Calculated properties

Q: What does SevenNet-l3i5 (machine-learned potential) give for CdTi2Sc2Sb [I4mm]?
A: The heat of formation is -0.34 eV/atom.

Q: What does r²SCAN+rVV10 give for Ge2Sn3ZnO6 [P4mm]?
A: The volume per atom is 15.7 Å³ per atom.

Task: estimate the r²SCAN result for GeSi8C [R3m].
Answer: volume per atom 18.4 Å³ per atom

Q: What does r²SCAN give for Fe2ZrSr3O9 [P4/mmm]?
A: The volume per atom is 12.4 Å³ per atom.

Q: What does HSE06 give for Ba2SiO4 [P21/m] (remark: doubtful)?
A: The mh* (harmonic average over directions) is 4.266 m_e.

Q: What does HSE06+BSE give for C7H9N [C2/c] (at 1.5 GPa)?
A: The binding energy of the first direct exciton is 2.357 eV, the lowest bright exciton energy is 3.780 eV and the refractive index n at 589 nm with electron-hole interaction is 1.881.

Q: What does rev-vdW-DF2 give for W3S2Se2Te2 [P3m1] (P3m1 order with 8% unlike pairs)?
A: The total energy with respect to the P3m1 configuration with 0% unlike-atom pairs is -10.24 meV/atom.

Q: What does LAK give for YLaCN2O2 [P3m1]?
A: The heat of formation is -2.44 eV/atom.

Q: What does rMS-RPBEl give for AsSb3S3Te3 [Pm] (remark: doubtful: it includes the strain energy of another functional's geometry)?
A: The heat of formation is -0.04 eV/atom.

Task: estimate the PBEsol result for Ni2Mg2Si3 [C2/m] (+1% uniaxial strain along [100]).
Answer: volume per atom 14.0 Å³ per atom

Q: What does HSE06 give for MgBe3Ge4P8 [C2] (-0.75% biaxial strain in the (001) plane)?
A: The volume per atom is 18.3 Å³ per atom.

Q: What does PBEsol give for IrMoNb2O8 [Imm2]?
A: The magnetic moment per atom is 0.08 Bohr magnetons per atom.

Task: estimate the HSE06 result for Ag2Mn3Rh [Pm] (remark: doubtful).
Answer: heat of formation -0.15 eV/atom

Task: estimate the PET-OMat-S (machine-learned potential) result for CsK5P2 [P3m1] (on the lattice of RbK5P2).
Answer: isotropic shear modulus μ (Hill approximation) 5.40 GPa, polycrystalline Young's modulus (Hill) 14.40 GPa, elastic stiffness coefficient c11 21.03 GPa, elastic stiffness coefficient c12 13.85 GPa, elastic stiffness coefficient c13 6.86 GPa and elastic stiffness coefficient c33 32.36 GPa

Task: estimate the HSE06 result for GaInO3 [P6_1].
Answer: calculated energy gap 3.64 eV
As measured, GaInO3 (β-Ga2O3 type, C2/m) has a band gap of 3.3 eV (approximate).

Task: estimate the PBEsol result for BiCdAsO5 [P-1].
Answer: calculated min. direct gap 3.136 eV

Task: estimate the LDA result for CsNbN2 [Fd-3m].
Answer: calculated min. direct gap 1.596 eV

Task: estimate the vdW-DF-C09 result for V2S5 (vanadium pentasulfide) [Pmmn].
Answer: volume per atom 23.1 Å³ per atom

Task: estimate the LDA result for C7H3IN4 [P2_1].
Answer: mh* (harmonic average over directions) 2.265 m_e

Q: What does PBEsol give for RuS2 (ruthenium disulfide) [P4_2/mnm]?
A: The electronic DOS in a window of about ±0.2 eV centered on the Fermi energy is 0.376 states/eV per atom.

Q: What does HSE06 give for HfLi2Rb2Te4 [C2/m]?
A: The calculated energy gap is 1.15 eV.

Task: estimate the SevenNet-l3i5 (machine-learned potential) result for Cu3Pt2Ir [Pmmm] (remark: without LO-TO splitting).
Answer: ω_max(Γ) 223 1/cm

Q: What does PBEsol give for Sn3TiS6Se2 [R-3m]?
A: The calculated min. direct gap is 0.332 eV.

Q: What does PBEsol+D3(BJ)+SOC give for Ca2AsI [P3m1] (+3.38% shear strain between [0001] and [1-100]) (remark: doubtful)?
A: The mh* (harmonic average over directions) is 0.963 m_e.

Q: What does PET-OMat-S (machine-learned potential) give for Ru3Zn2Sn [P-3m1]?
A: The elastic stiffness coefficient c44 is 55.63 GPa, the Hill-averaged Poisson ratio is 0.332, the longitudinal wave speed cL in a polycrystal is 5.085 km s⁻¹, the speed of sound (shear waves, polycrystal) is 2.549 km s⁻¹ and the Debye temperature from elastic constants is 346.0 K.

Task: estimate the SevenNet-0+D3(BJ) (machine-learned potential) result for Bi2Ba5OSe [P4/mmm] (on the lattice of Ba5Bi2OTe).
Answer: elastic stiffness coefficient c44 11.60 GPa, Hill-averaged Poisson ratio 0.298, longitudinal wave speed cL in a polycrystal 2.847 km s⁻¹, speed of sound (shear waves, polycrystal) 1.527 km s⁻¹ and Debye temperature from elastic constants 149.9 K

Q: What does r²SCAN give for Al3Sb2Se [Immm]?
A: The electronic DOS in a window of about ±0.2 eV centered on the Fermi energy is 0.232 states/eV per atom, the isotropic shear modulus μ (Hill approximation) is 45.40 GPa, the polycrystalline Young's modulus (Hill) is 111.7 GPa, the Hill-averaged Poisson ratio is 0.231, the longitudinal wave speed cL in a polycrystal is 5.083 km s⁻¹ and the speed of sound (shear waves, polycrystal) is 3.008 km s⁻¹.

Q: What does r²SCAN+D3(BJ) give for GaSF [P3m1] (at 2 GPa)?
A: The calculated energy gap is 3.93 eV.

Q: What does HSE06 give for Al2MgSe4 [I-42m]?
A: The calculated energy gap is 3.08 eV.

Task: estimate the PBEsol result for AlWO4 [Immm] (at 15 GPa) (remark: doubtful: the cells may differ in a second way, such as a distortion that only some of them made, so their differences needn't come from the stated change).
Answer: electronic DOS in a window of about ±0.4 eV centered on the Fermi energy 0.484 states/eV per atom

Task: estimate the r²SCAN+D3(BJ) result for C12Cl8N4Se2 [C2/m] (remark: doubtful: the gap is so narrow that the bands may be inverted).
Answer: me* 7.96 m_e

Task: estimate the LDA result for Au4CrTa7 [I4mm].
Answer: electronic DOS in a window of about ±0.4 eV centered on the Fermi energy 0.642 states/eV per atom